Task: estimate the DFT-HSE06 result for CoFe6 (space group R-3m).
Answer: density of electronic states g(E) within roughly 0.2 eV on either side of the Fermi level 0.436 states/eV per atom, spin polarization near the Fermi level -57.77 % and largest atomic spin magnetic moment 3.013 Bohr magnetons

Q: What does DFT (LDA) give for the (10-10) surface of Zr3RuRh2 (space group P-3m1) (8.0 Å film)?
A: The density of electronic states g(E) within roughly 0.2 eV on either side of the Fermi level is 0.743 states/eV per atom.

Task: estimate the MS0 result for Au substituting for Ni (site 4 of 4) in MnFe2Ni3 (space group P4/mmm) (16.7% Au).
Answer: density of electronic states g(E) within roughly 0.4 eV on either side of the Fermi level 0.606 states/eV per atom, spin polarization near the Fermi level -52.51 %, total magnetic moment per cell 22.84 Bohr magnetons and largest atomic spin magnetic moment 3.723 Bohr magnetons

Task: estimate the DFT (LDA) result for a (11-20)-oriented surface of NiCo2Ru3 (space group P3m1) (6.6 Å slab).
Answer: density of electronic states g(E) within roughly 0.2 eV on either side of the Fermi level 1.398 states/eV per atom, spin polarization near the Fermi level -32.29 % and largest atomic spin magnetic moment 1.833 Bohr magnetons

Q: What does DFT-PBEsol give for a (1 1 0)-oriented surface of Al5Ag3 (space group P4/mmm) (4.0 Å slab) (remark: doubtful)?
A: The work function φ is 4.4 eV.

Task: estimate the DFT-HSE06 result for a (0 1 0)-oriented surface of η-Sn4Au (space group Ccce) (5.9 Å slab).
Answer: calculated E_g 0.0 eV

Task: estimate the MVS result for a (1 1 0)-oriented surface of Mn2NbHf (space group P4/mmm) (4.3 Å slab).
Answer: magnetic moment per atom 1.0 μB/atom

Task: estimate the HISS result for an isolated sheet of PtHf3S8.
Answer: calculated largest E_g near the Fermi energy 2.344 eV and calculated HOMO-LUMO gap 2.344 eV

Q: What does DFT-r2SCAN give for In3Sc2YTe6 (space group C2/m)?
A: The calculated E_g is 0.0 eV.

Q: What does DFT-HSE06 give for a Ge-for-Pb substitution (GePb) in pyrite-type lead(IV) oxide (12.5% Ge doping)?
A: The calculated HOMO-LUMO gap is 0.195 eV and the calculated largest E_g near the Fermi energy is 0.204 eV.
Measurements on undoped PbO2 (β, P42/mnm) find an optical gap of 1.7 eV.

Q: What does DFT-r2SCAN give for HfFeCoGa (space group F-43m)?
A: The unit-cell edge length a is 5.958 Å.

Task: estimate the WC result for a K-for-Cs substitution (KCs) in cesium hexafluorostannate(IV) (space group Fm-3m) (25% K doping).
Answer: calculated largest E_g near the Fermi energy 5.689 eV and calculated HOMO-LUMO gap 5.689 eV

Task: estimate the DFT-r2SCAN result for potassium chromium disulfide (space group P-3m1).
Answer: unit-cell edge length a 3.629 Å, unit cell dimension c 7.214 Å, ρ 3.133 g/cm3, average nearest-neighbor distance ⟨d_NN⟩ 2.623 Å and smallest interatomic separation 2.453 Å

Q: What does DFT-HSE06 give for a (010)-oriented film of Ru2MoNb3 (film thickness ~13 Å, {110}-oriented with respect to the parent cubic axes, Ir in place of the outermost Ru)?
A: The density of electronic states g(E) within roughly 0.2 eV on either side of the Fermi level is 0.370 states/eV per atom.

Q: What does r2SCAN+rVV10 give for CrCoS2Br2 (space group P21/m)?
A: The unit-cell edge length a is 7.925 Å, the b lattice parameter is 3.442 Å, the unit cell dimension c is 9.180 Å, the ρ is 4.441 g/cm3, the average nearest-neighbor distance ⟨d_NN⟩ is 2.339 Å and the β (conventional cell) is 90.21 deg.

Task: estimate the DFT-HSE06 result for Au3Ag2MgCa (space group C2).
Answer: calculated E_g 0.0 eV

Task: estimate the DFT-HSE06 result for YNiGe2 (space group Cmcm) (remark: doubtful: it includes the strain energy of another functional's geometry).
Answer: formation energy per atom -0.8 eV per atom

Task: estimate the DFT-PBEsol result for a Ca-for-Lu substitution (CaLu) in LuFrS2 (space group P63/mmc) (1 in every 8 substituted).
Answer: unit-cell edge length a 3.990 Å, unit cell dimension c 16.03 Å, average distance from the dopant site to its 6 nearest neighbors 2.793 Å and change in average atomic volume 0.782 %

Task: estimate the DFT-r2SCAN result for a neutral H interstitial in Mg2OS (space group Pmmn) (32-atom cell, from the pure elements).
Answer: E_form 4.0 eV

Q: What does HSE06+D3(BJ) give for Mo substituting for Nb in NbSe2Cl2 (space group P-1) (1 in 6)?
A: The calculated largest E_g near the Fermi energy is 1.887 eV, the calculated HOMO-LUMO gap is 1.887 eV, the total magnetic moment per cell is 1 Bohr magnetons and the largest atomic spin magnetic moment is 0.996 Bohr magnetons.

Task: estimate the r2SCAN-L result for a P-for-Se substitution (PSe) (3-fold site) in InCo4Se8 (space group I-4m2) (1 in every 16 substituted).
Answer: density of electronic states g(E) within roughly 0.4 eV on either side of the Fermi level 0.556 states/eV per atom

Q: What does DFT-HSE06 give for a (0 1 0)-oriented surface of Ga2Zn6Mg (space group Immm) (11.1 Å slab)?
A: The density of electronic states g(E) within roughly 0.2 eV on either side of the Fermi level is 0.229 states/eV per atom.

Task: estimate the DFT-r2SCAN result for Si substituting for O (site 2 of 5) in beta-MgMoO4 (space group C2/m) (1 in 32).
Answer: total magnetic moment per cell 2 Bohr magnetons

Q: What does r2SCAN+D3(BJ) give for a Ti-for-Ta substitution (TiTa) (site 2 of 2) in 4Hb-tantalum(IV) selenide (space group P63/mmc) (1 in every 12 substituted)?
A: The density of electronic states g(E) within roughly 0.4 eV on either side of the Fermi level is 0.422 states/eV per atom, the spin polarization near the Fermi level is -2.30 % and the largest atomic spin magnetic moment is 0.629 Bohr magnetons.